DFT results

gas-phase dissociative electron attachment e⁻ + AlH2(OEt) → AlH2 + OEt⁻ by ωB97M-V//ωB97X-D3(BJ) (remark: not checked against measurements) -> thermodynamic threshold energy at 0 K 3.40 eV
ion-pair dissociation of gaseous LuBr into Lu⁺ and Br⁻ by electron impact by r²SCAN-D4//ωB97X-D3(BJ) (remark: not checked against measurements) -> thermodynamic threshold energy at 0 K 7.34 eV
gas-phase dissociative electron attachment e⁻ + SnH2(OMe2) → SnH(OMe2)⁻ (as loosely held pieces) + H by B2GP-PLYP-D3(BJ)//ωB97X-D3(BJ) (remark: not checked against measurements) -> thermodynamic threshold energy at 0 K 1.90 eV
gas-phase dissociative electron attachment e⁻ + ZnEtCl → ZnEt⁻ + Cl by PBE0-D3(BJ)//ωB97X-D3(BJ) (remark: not checked against measurements) -> thermodynamic threshold energy at 0 K 3.87 eV
gas-phase ion-pair formation e⁻ + InH3(NCMe) → InH3⁻ + MeCN⁺ + e⁻, NCMe: acetonitrile by PBE0-D3(BJ)//ωB97X-D3(BJ) (remark: not checked against measurements) -> thermodynamic threshold energy at 0 K 11.73 eV
ionizing electron–GaH2(PH3) collision in the gas phase that yields the GaH2 cation, a neutral PH3 fragment and 2 free electrons by B2GP-PLYP-D3(BJ)//ωB97X-D3(BJ) (remark: not checked against measurements) -> thermodynamic threshold energy at 0 K 7.45 eV
the gas-phase ion-pair formation e⁻ + cod → C8H11⁺ (SMILES [CH]1/C=C\CC/C=C\C1) + H⁻ + e⁻, parent molecule: 1,5-cyclooctadiene by PBE0-D3(BJ)//ωB97X-D3(BJ) (remark: not checked against measurements) -> thermodynamic threshold energy at 0 K 9.60 eV
gas-phase ion-pair formation e⁻ + GaF3(SMe2) → GaF2(SMe2)⁺ + F⁻ + e⁻ by r²SCAN-D4//ωB97X-D3(BJ) (remark: not checked against measurements) -> thermodynamic threshold energy at 0 K 9.08 eV
the gas-phase dissociative electron attachment e⁻ + ZnMe(CF3) → ZnMe + CF3⁻ by ωB97M-V//ωB97X-D3(BJ) (remark: not checked against measurements) -> thermodynamic threshold energy at 0 K 1.45 eV
the gas-phase dissociative electron attachment e⁻ + SiF(OEt) → Si(OEt) + F⁻ by PBE0-D3(BJ)//ωB97X-D3(BJ) (remark: not checked against measurements) -> thermodynamic threshold energy at 0 K 3.07 eV
gas-phase dissociative electron attachment e⁻ + GeMe3(OMe) → GeMe2(OMe)⁻ + CH3 by ωB97M-V//ωB97X-D3(BJ) (remark: not checked against measurements) -> thermodynamic threshold energy at 0 K 1.85 eV
the gas-phase dissociative ionization e⁻ + SbH(NHMe)2 → SbH(NHMe) + NHMe⁺ (rearranged) + 2 e⁻ by r²SCAN-D4//ωB97X-D3(BJ) (remark: not checked against measurements) -> thermodynamic threshold energy at 0 K 8.38 eV
CdCl⁻ formation by electron attachment to gas-phase CdCl2 with loss of a neutral chlorine atom by B2GP-PLYP-D3(BJ)//ωB97X-D3(BJ) (remark: not checked against measurements) -> thermodynamic threshold energy at 0 K 1.45 eV
gas-phase dissociative ionization e⁻ + InMe2Cl → InMeCl⁺ + CH3 + 2 e⁻ by PBE0-D3(BJ)//ωB97X-D3(BJ) (remark: not checked against measurements) -> thermodynamic threshold energy at 0 K 9.50 eV
gas-phase dissociative electron attachment e⁻ + mmp → Me2CO + CH2OMe⁻ (rearranged), parent molecule: 1-methoxy-2-methyl-2-propoxyl radical by r²SCAN-D4//ωB97X-D3(BJ) (remark: not checked against measurements) -> thermodynamic threshold energy at 0 K -1.68 eV
gas-phase dissociative ionization e⁻ + SiCl2(NHMe2) → SiCl2 + HNMe2⁺ + 2 e⁻ by CCSD(T)//ωB97X-D3(BJ) (remark: not checked against measurements) -> thermodynamic threshold energy at 0 K 9.51 eV
reaction TeBr4(g) + e⁻ → TeBr3⁺(g) + Br(g) + 2e⁻ by CCSD(T)//ωB97X-D3(BJ) (remark: not checked against measurements) -> thermodynamic threshold energy at 0 K 9.31 eV
gas-phase dissociative ionization e⁻ + LaCl2(NMe2) → LaCl(NMe2)⁺ + Cl + 2 e⁻ by CCSD(T)//ωB97X-D3(BJ) (remark: not checked against measurements) -> thermodynamic threshold energy at 0 K 10.46 eV
gas-phase dissociative electron attachment e⁻ + MePO3H2 → CH2P(O)(OH)2 + H⁻, parent molecule: methylphosphonic acid by B2GP-PLYP-D3(BJ)//ωB97X-D3(BJ) (remark: not checked against measurements) -> thermodynamic threshold energy at 0 K 3.82 eV
ion-pair production in the gas phase (e + CaBr2 → CaBr⁺ + Br⁻ + e) by PBE0-D3(BJ)//ωB97X-D3(BJ) (remark: not checked against measurements) -> thermodynamic threshold energy at 0 K 7.02 eV
electron-impact dissociative attachment of TeF6 gas forming TeF5 and F⁻ by ωB97M-V//ωB97X-D3(BJ) (remark: not checked against measurements) -> thermodynamic threshold energy at 0 K 0.83 eV
the gas-phase dissociative ionization e⁻ + HfCl2Br → HfCl2⁺ + Br + 2 e⁻ by CCSD(T)//ωB97X-D3(BJ) (remark: not checked against measurements) -> thermodynamic threshold energy at 0 K 12.02 eV
gas-phase dissociative ionization e⁻ + MoO(NMe2) → MoO + NMe2⁺ + 2 e⁻ by PBE0-D3(BJ)//ωB97X-D3(BJ) (remark: not checked against measurements; a ground state's spin is unsure; the ion is taken intact, though it has a lower isomer) -> thermodynamic threshold energy at 0 K 12.20 eV
IrH(PF3)⁻ formation through loss of neutral PF3 in DEA to gaseous IrH(PF3)2 by PBE0-D3(BJ)//ωB97X-D3(BJ) (remark: not checked against measurements; includes a large, rough spin-orbit shift) -> thermodynamic threshold energy at 0 K -0.10 eV
electron-impact dissociative attachment of MoCl3Br gas forming MoCl3 and Br⁻ by CCSD(T)//ωB97X-D3(BJ) (remark: not checked against measurements; some of this molecule's thresholds have a large triples correction) -> thermodynamic threshold energy at 0 K -0.52 eV
gas-phase ion-pair formation e⁻ + Si(iPr)Cl3 → SiCl3⁻ + iPr⁺ + e⁻ by r²SCAN-D4//ωB97X-D3(BJ) (remark: not checked against measurements) -> thermodynamic threshold energy at 0 K 8.07 eV
gas-phase EI fragmentation pathway C2H5I + e⁻ → CH3CHI + H⁺ + 2e⁻, parent molecule: iodoethane by B2GP-PLYP-D3(BJ)//ωB97X-D3(BJ) (remark: this method's mean absolute error is over its lab check's limit) -> thermodynamic threshold energy at 0 K 17.67 eV
TaO⁻ formation through loss of neutral OH in DEA to gaseous TaO(OH) by r²SCAN-D4//ωB97X-D3(BJ) (remark: not checked against measurements) -> thermodynamic threshold energy at 0 K 4.27 eV
gas-phase dissociative electron attachment e⁻ + 1,2,4,5-C6H2F4 → C6H2F3 (SMILES Fc1[c]cc(F)c(F)c1) + F⁻, parent molecule: 1,2,4,5-tetrafluorobenzene by ωB97M-V//ωB97X-D3(BJ) (remark: not checked against measurements) -> thermodynamic threshold energy at 0 K 2.07 eV
the gas-phase dissociative electron attachment e⁻ + As2H4 → AsH2AsH + H⁻, parent molecule: diarsane by r²SCAN-D4//ωB97X-D3(BJ) (remark: not checked against measurements) -> thermodynamic threshold energy at 0 K 2.29 eV
gas-phase EI fragmentation pathway HfClBr + e⁻ → HfBr + Cl⁺ + 2e⁻ by PBE0-D3(BJ)//ωB97X-D3(BJ) (remark: not checked against measurements) -> thermodynamic threshold energy at 0 K 18.26 eV
gas-phase dissociative ionization e⁻ + ZrCp(OH) → Zr(OH) + Cp⁺ + 2 e⁻ by B2GP-PLYP-D3(BJ)//ωB97X-D3(BJ) (remark: not checked against measurements; spin-contaminated) -> thermodynamic threshold energy at 0 K 12.93 eV